Calculated properties

Within HSE06+D3(BJ), an O vacancy near the interface of an amorphous SiO2 layer on a MoS2 monolayer (5.5 Å into the amorphous SiO2 from interface 2, at a site bonded to 2 Si) (remark: one site in one model; a metastable level; not converged with the cell's size; this method missed its lab check) is found to have a vertical charge transition level (+2 → +1, at the charge-+2 geometry) above the valence band edge of monolayer MoS2 of 1.89 eV, a reorganisation energy released in charge state +1 after vertical charge transition from +2 of 1.90 eV and a configuration-coordinate difference ΔQ between the +2 and +1 charge states of 3.9 amu^½ Å.